Computed values

Within DFT-PBEsol, the (0 1 0) face of TiV6Mo5 (Cmmm) (6.5 Å thick film) is found to have a work function of 4.82 eV.
In5Sb2PS3 (Pmm2) was studied in DFT-HSE06, where its onset of strong absorption (10 per μm) equals 2.499 eV, its reflectance at 589 nm equals 25.54 %, its refractive index at 589 nm equals 3.021, its extinction coefficient at 589 nm equals 0.246, its refractive index at 193 nm equals 1.723 and its extinction coefficient at 193 nm equals 2.045.
The (10-10) face of DyCuAl (P-62m) (6.0 Å thick film) was studied in DFT-PBEsol (remark: doubtful), where its mean distance to the nearest neighbour equals 2.636 Å, its distance between the film's outermost nuclei equals 4.862 Å and its shortest distance between two atoms equals 2.531 Å.
Within MS0, the (100) surface of Ca2Au2Zn (P4/mbm) (11.0 Å film) (remark: doubtful: it includes the strain energy of another functional's geometry) is found to have a surface energy of 0.75 J/m2.
Zr2Ni3Ir (R-3m) was studied in DFT-HSE06, where its density of states within about 0.4 eV of the Fermi level equals 0.587 states/eV per atom.
A neutral native Co interstitial in Y4Co4Ga (C2/m) (27-atom supercell) was studied in optPBE-vdW, where its density of states within about 0.4 eV of the Fermi level equals 1.039 states/eV per atom.
Within DFT-r2SCAN, Tl2TcCl6 (Fm-3m) is found to have a lattice constant a of 9.737 Å.
A neutral V-on-Te antisite (site 2 of 4) in TaV3Te8 (P-6m2) (36-atom cell) was studied in DFT (LDA), where its density of states within about 0.4 eV of the Fermi level equals 0.655 states/eV per atom, its spin polarisation near the Fermi level equals -14.51 %, its net spin moment of the cell equals 10.01 μB and its largest spin moment on one atom equals 2.261 μB.
The (100) surface of Ti5IrGa2 (I4/mmm) (11.3 Å film) was studied in DFT-r2SCAN, where its surface energy equals 1.94 J/m2.
Within DFT-HSE06, a neutral Ga antisite on the Sb site (site 4 of 4) in In5GaAs2Sb4 (P1) (36-atom simulation cell, with respect to the elemental phases) (remark: doubtful: it includes the strain energy of another functional's geometry) is found to have a formation energy of 1.67 eV.
A freestanding sheet of ZrSSe (Pmn21) (5-layer) was studied in rVV10 (remark: doubtful), where its electron affinity equals 5.32 eV.
Neutral H in an interstitial position in La3IrAu (Cmcm) (30-atom supercell) was studied in DFT-r2SCAN, where its density of states within about 0.4 eV of the Fermi level equals 0.851 states/eV per atom.
A neutral Sr antisite on the Ba site in BaSrSi (Pnma) (24-atom supercell) was studied in DFT-HSE06, where its calculated widest gap near the Fermi level equals 0.411 eV and its calculated gap between filled and empty levels equals 0.411 eV.
A Sn substitutional on Al (site 2 of 5) in Ti2NbAl9 (C2/m) (substituted fraction x = 1/27) was studied in DFT-r2SCAN, where its substitution energy equals 0.57 eV.
Within DFT-HSE06, the (1 1 0) face of YSc2In2N5 (I4/mmm) (7.0 Å thick film) is found to have an electron affinity of 3.08 eV.
Within DFT-HSE06, YTlSSe (P63mc) is found to have a volume of 27.7 Å³/atom.
Within DFT-HSE06, an As substitutional on Bi (site 3 of 3) in BiTeO4 (P1) (substituted fraction x = 1/8) is found to have a calculated widest gap near the Fermi level of 3.646 eV and a calculated gap between filled and empty levels of 3.646 eV.
A Re substitutional on Mn in YMnCo4 (F-43m) (substituted fraction x = 1/4) was studied in rev-vdW-DF2 (remark: doubtful: it includes the strain energy of another functional's geometry), where its substitution energy equals 1.06 eV.
PtTeSe2S2 (P1) was studied in DFT (LDA), where its calculated band gap equals 0.00 eV.
Within DFT-r2SCAN, a neutral native Y interstitial in Y2Ru3CoSi4 (P-4m2) (30-atom supercell) (remark: doubtful: the result may have an error that comes from the set-up or the analysis) is found to have a largest shift of a host atom of 2.004 Å.
Within DFT-HSE06, a (110) film of MgMnAu2 (about 9 Å thick, with Cd for the outermost Mg) (remark: doubtful) is found to have a spin polarisation near the Fermi level of -16.85 %.
The (11-20) face of ordered In0.25Al0.75P0.25As0.75 (R3m) (8.1 Å thick film) was studied in DFT-r2SCAN, where its surface energy equals 0.80 J/m2.
The (0 1 0) face of BaSr5O6 (C2/m) (16.5 Å thick film) was studied in rigid-ion Morse (force field), where its surface energy equals 1.13 J/m2.
Sb substituting for Ge in SrLaAuGe (F-43m) (1 in 8) was studied in DFT-PBEsol, where its substitution energy equals -0.62 eV.